When CuNiV₂O₇ (Cc, monoclinic) is calculated with AM05 (remark: doubtful: it includes the strain energy of another functional's geometry), the energy of mixing ΔE_mix (reference states: Cu₂V₂O₇ and Ni₂V₂O₇, both in space group C2/c) is 3.886 meV atom⁻¹.